HSE06 ΔSCF on r2SCAN+rVV10 geometries run on non-crystalline HfO2 carrying 6.7 fluorine atoms per nm² of surface, N atom (bonded to 2 C and Si, and to Hf of the surface) of intact adsorbed SiMe3(NMe2), at a coverage of 0.84/nm² (remark: not checked against measurements; one small patch, and a learned potential made the glass; the surface is metastable, as it has a lower form) finished: N 1s binding energy shift vs. N bound to 2 C and Si in gas-phase DMATMS = 1.20 eV
r2SCAN ΔSCF run on quartz (silica) [P3221, No. 154], pair made of N substituting for O and a Cu interstitial, charge 0, atom: N with 2 Si at 1.66 Å and 1 Cu at 1.84 Å, part of the defect (remark: such values missed their lab check) finished: N 1s core-level binding energy shift relative to substitutional N on the O site in charge state -1 = 2.22 eV, N 1s initial-state CLS vs. N_O (q = -1) = 2.31 eV, final-state contribution to the N 1s core-level shift relative to N on the O site in charge state -1 = -0.09 eV
r2SCAN ΔSCF on r2SCAN+rVV10 geometries run on β-Si3N4(0001) (6.0 NH2/nm², 6.0 NH/nm²), N atom (in C6H20N4Ta; bonded to 2 C and Ta; one of 3 alike) of the adsorbed product of the step N-Ta(NMe2)4* + NH3 → N-Ta(NH2)(NMe2)3* + HNMe2 (earlier: Ta(NMe2)5 binds at N-H and loses NMe2 as HNMe2), at a coverage of 0.67/nm² (remark: not checked against measurements; the product may have lower forms) finished: core-level N 1s binding-energy shift (relative to N bonded to 2 C and Ta in gaseous Ta(NMe2)5, the mean over its unlike such atoms) = -0.88 eV, initial-state part of the N 1s shift (relative to N bonded to 2 C and Ta in gaseous Ta(NMe2)5, the mean over its unlike such atoms) = -0.11 eV, final-state (screening) part of the N 1s shift (relative to N bonded to 2 C and Ta in gaseous Ta(NMe2)5, the mean over its unlike such atoms) = -0.77 eV
RPBE ΔSCF on r2SCAN+rVV10 geometries run on clean (111) surface of rhodium, N atom (bonded to 3 C, and to Rh of the surface) of intact adsorbed NMe3, at a coverage of 1.01/nm² (remark: not checked against measurements) finished: core-level N 1s binding-energy shift (relative to N bonded to 3 C in gaseous NMe3, after adding the adsorbate-free surface's work function) = 0.35 eV
RPBE ΔSCF on r2SCAN+rVV10 geometries run on (110) surface of molybdenum with a 2×1 superstructure of oxygen in threefold hollows at half-monolayer coverage, N atom (in C8H24N4Ta; bonded to 2 C and Ta, and to Mo of the surface) of reacted Ta(NMe2)5 (split into C8H24N4Ta (on Mo and O) and C2H6N (on Mo)), at a coverage of 0.89/nm² (remark: not checked against measurements; other products may be lower) finished: N 1s core-electron binding energy shift ΔCEBE relative to the mean over non-equivalent N atoms with 2 C and Ta as bonded neighbours in Ta(NMe2)5 vapour, after adding the work function of the surface without the adsorbate = 0.79 eV
r2SCAN ΔSCF on r2SCAN+rVV10 geometries run on bare CoSi2(111), ending in a Si-Co-Si trilayer, N atom (bonded to O, and to 2 Si and Co of the surface) of intact adsorbed NO, coverage 0.91 per nm² (remark: not checked against measurements) finished: N 1s binding energy shift relative to N bonded to 3 H in gas-phase NH3, with the work function of the adsorbate-free surface added = -1.30 eV, initial-state component of the N 1s XPS chemical shift with respect to N coordinated by 3 H in gaseous NH3, after addition of the adsorbate-free substrate's work function = 4.07 eV, final-state (FS) term of the N 1s CLS (ref. N bound to 3 H in NH3 gas, adsorbate-free surface WF added) = -5.37 eV
PBEsol ΔSCF on r2SCAN geometries run on diamond-cubic Ge [Fd-3m], N on Ge's site next to a vacancy of Ge, at the measured lattice, charge -3, atom: N with 3 Ge at 1.95 to 1.96 Å, part of the defect (remark: such values missed their lab check; one k-point can split like atoms by about 0.3 eV; less sure, as charge may have moved towards the hole) finished: N 1s core-level binding energy shift relative to substitutional N on the Ge site in charge state -1 = -0.06 eV
r2SCAN ΔSCF on r2SCAN+rVV10 geometries run on clean Si(100)-p(2×2) with buckled dimers, N atom (bonded to 2 C and Zr, and to Si of the surface; one of 2 alike) of intact adsorbed ZrCp(NMe2)3, at a coverage of 0.85/nm² (remark: not checked against measurements; partly dissociated, with a bond stretched by over 18%) finished: N 1s BE shift vs. N bonded to 2 C and Zr in ZrCp(NMe2)3(g) = 1.47 eV, initial-state part of the N 1s shift (relative to N bonded to 2 C and Zr in gaseous ZrCp(NMe2)3) = 3.10 eV, final-state (screening) part of the N 1s shift (relative to N bonded to 2 C and Zr in gaseous ZrCp(NMe2)3) = -1.63 eV
PBEsol ΔSCF on r2SCAN geometries run on wurtzite AlN [P63mc], interstitial H, charge +1, atom: N with 1 H at 1.01 Å and 3 Al at 1.90 Å, 1.0 Å from the defect (remark: such values missed their lab check) finished: ΔBE(N 1s) vs. defect-free bulk = 1.47 eV
r2SCAN ΔSCF on r2SCAN+rVV10 geometries run on pristine (-111) facet of m-ZrO2, N atom (bonded to 2 C and Hf, and to Zr of the surface; one of 2 alike) of intact adsorbed HfCp(NMe2)3, at a coverage of 0.75/nm² (remark: not checked against measurements) finished: shift in N 1s core-electron binding energy (CEBE) from N coordinated to 2 C and one Hf in an isolated HfCp(NMe2)3 molecule = -0.15 eV, N 1s core-level shift in the initial-state approximation, referenced to N bonded to 2 C and Hf in gaseous tris(dimethylamido)cyclopentadienylhafnium = 0.96 eV, electronic relaxation component of the N 1s core-electron binding energy (CEBE) shift from N coordinated by 2 C and one Hf in gas-phase (C5H5)Hf[N(CH3)2]3 = -1.11 eV
r2SCAN ΔSCF on HSE06 geometries run on Al2O3 layer on the (0001) surface of Al0.25Ga0.75N, N atom (bonded to 1 Al at 1.91 Å and 3 Ga at 1.95 to 2.11 Å; 3.1 Å from the defect's centre; 6.2 Å into the Al0.25Ga0.75N from the interface at the N face (000-1) of Al0.25Ga0.75N) at an N vacancy (charge -1; 6.1 Å into the Al0.25Ga0.75N from the interface at the N face (000-1) of Al0.25Ga0.75N) in a stack (remark: atoms' shifts narrowly missed their lab check; one small model of the interface; the glass has partly ordered) finished: change in the same atom's N 1s binding energy on introducing the defect = -0.46 eV
PBEsol ΔSCF on HSE06 geometries run on Si3N4 on the polar planes of GaN, N atom (bonded to 2 Si at 1.73 to 1.75 Å and 1 Ga at 1.94 Å; 3.1 Å from the defect's centre; 1.2 Å into the amorphous Si3N4 from the interface at the Ga face (0001) of GaN) at an N vacancy (charge -1; 1.4 Å into the GaN from the interface at the Ga face (0001) of GaN) in a stack (remark: atoms' shifts narrowly missed their lab check; one small model of the interface; includes this model's interface dipole) finished: N 1s binding energy minus its average over interior sites of the GaN without the defect = -0.80 eV, N 1s core-level shift in the initial-state approximation, relative to the average for atoms inside the GaN in the absence of the defect = -1.13 eV, N 1s core-level shift due to final-state screening, measured from the interior average of the GaN with the defect absent = 0.33 eV